DFT results

Compound & System & Theory & Remark & Result \\
\hline
amorphous oxide with a metal composition of In:Ga:Zn = 2:3:1 & O atom (of a hydroxyl; neighbours Ga at 2.10 Å (which has 6 O), In at 2.29 Å (6 O), Zn at 2.32 Å (5 O); H at 0.989 Å; 0.99 Å from the defect) at interstitial H (charge +1; as a hydroxyl; nearest metals Ga at 2.5 Å, Zn at 2.6 Å, Zn at 2.8 Å, In at 2.9 Å and In at 2.9 Å) & HSE06 ΔSCF on r2SCAN geometries & a learned potential made the glass; without the cell's charged background, about 0.2 eV higher per unit of positive charge & core-electron binding energy shift ΔCEBE of O 1s from the O mean in the defect-free film 0.89 eV \\
Si$_{4}$O$_{5}$N$_{2}$-covered Si(001) & O atom (bonded to 2 Si at 1.62 to 1.63 Å with an angle of 151°; 2.3 Å from the defect's centre; 0.3 Å into the amorphous Si4O5N2 from the interface) at interstitial H (charge +1; 1.3 Å into the Si from the interface) in a stack & r2SCAN ΔSCF on HSE06 geometries & atoms' shifts narrowly missed their lab check; one small model of the interface & oxygen 1s binding energy minus its average over the interior of the amorphous Si$_{4}$O$_{5}$N$_{2}$ lacking the defect -0.13 eV \\
HfO$_{2}$/SiO$_{2}$ (IL)/Si(110) & O atom (bonded to 1 H at 0.96 Å and 2 Hf at 2.00 to 2.33 Å; bonded to the added H; 2.9 Å into the amorphous HfO2 from the SiO2/HfO2 interface nearest the channel's lower face) at interstitial H (charge +1; 2.4 Å into the amorphous HfO2 from the SiO2/HfO2 interface nearest the channel's lower face) in a stack & r2SCAN ΔSCF on HSE06 geometries & atoms' shifts narrowly missed their lab check; one small model of the interface & ΔE$_{B}$(O 1s) relative to the same atom in the defect-free system 2.46 eV \\
adsorbate-free Cu(111) & O atom (bonded to H and O, and to Cu of the surface) of intact adsorbed HO2, coverage 1.14 per nm² & r2SCAN ΔSCF on r2SCAN+rVV10 geometries & not checked against measurements; at best metastable, as a reacted form is lower & XPS chemical shift of O 1s vs. O bonded to 2 H in H$_{2}$O(g) (adsorbate-free surface work function added) -3.11 eV; initial-state O 1s binding energy shift (vs. O bound to 2 H in gaseous H$_{2}$O, work function of the adsorbate-free surface added) 2.63 eV; final-state (FS) term of the O 1s CLS (ref. O bound to 2 H in H$_{2}$O gas, adsorbate-free surface WF added) -5.74 eV \\
amorphous oxide with a metal composition of In:Ga:Zn = 3:1:2 & O atom (of a hydroxyl; neighbours Zn at 1.92 Å (which has 4 O), In at 2.18 Å (7 O), In at 2.57 Å (6 O); H at 0.993 Å; 0.99 Å from the defect) at an O vacancy holding two H (charge +2; as one H on metal and a hydroxyl; the missing O was bonded to 1 In and 2 Zn; nearest metals Zn at 1.9 Å, Zn at 2.0 Å, In at 2.1 Å, In at 3.3 Å and Ga at 3.4 Å) & HSE06 ΔSCF on r2SCAN geometries & a learned potential made the glass; without the cell's charged background, about 0.2 eV higher per unit of positive charge & core-electron binding energy shift ΔCEBE of O 1s from the O mean in the defect-free film 1.26 eV \\
monoclinic HfO$_{2}$(001) film on an amorphous SiO$_{2}$ substrate & O atom (bonded to 3 Hf at 2.02 to 2.07 Å; 2.3 Å from the defect's centre; 6.0 Å into the monoclinic HfO2 from the interface) at interstitial H (charge -1; 4.5 Å into the monoclinic HfO2 from the interface) in a stack & HSE06 ΔSCF & atoms' shifts narrowly missed their lab check; one small model of the interface & ΔE$_{B}$(O 1s) relative to the same atom in the defect-free system -0.20 eV \\
amorphous InZnO_x (In/Zn = 2/1) & O atom (of a hydroxyl; neighbours Zn at 2.13 Å (which has 5 O), In at 2.17 Å (6 O), In at 2.27 Å (6 O); H at 0.978 Å; 0.98 Å from the defect) at interstitial H (charge +1; as a hydroxyl; nearest metals Zn at 2.4 Å, In at 2.5 Å, Zn at 2.5 Å, In at 2.9 Å and Zn at 3.1 Å) & LAK ΔSCF on r2SCAN geometries & a learned potential made the glass; without the cell's charged background, about 0.2 eV higher per unit of positive charge & core-electron binding energy shift ΔCEBE of O 1s from the O mean in the defect-free film 1.41 eV \\
GeO2 on Ge(001) (model 2) & O atom (bonded to 2 Ge at 1.73 to 1.88 Å with an angle of 138°; 0.0 Å from the defect's centre; 4.4 Å into the amorphous GeO2 from the interface) at an O dangling bond (backed by one Ge) (charge -1; 4.4 Å into the amorphous GeO2 from the interface) in a stack & r2SCAN ΔSCF on HSE06 geometries & atoms' shifts narrowly missed their lab check; one small model of the interface & ΔE$_{B}$(O 1s) relative to the same atom in the defect-free system -1.46 eV \\